Simulation summary

Formula, Symmetry, System, Method, Remark, Result
lead diselenide, I4/mcm, "P_{Se} defect, 1 out of 16", PBEsol+SOC, doubtful: it includes the strain energy of another functional's geometry, substitution energy 0.8 eV
distrontium silicate (010) surface, Fddd, 12.7 Å thin film, GGA-PBEsol, -, surface energy γ 1.1 J m⁻²
Sc2Co6B, Fm-3m, -, PBEsol+DMFT, -, largest long-lived d-shell local moment in the paramagnetic state 0.299 Bohr magnetons; maximum equal-time d-shell moment 1.436 Bohr magnetons
Mg3ZrAu2, Pmc21, "Au_{Mg}[0] defect (next to 5 Au, 4 Mg and 4 Zr), periodic cell with 24 atoms", HSE, -, density of states N(E) averaged over approximately EF ± 0.4 eV 0.402 states/eV per atom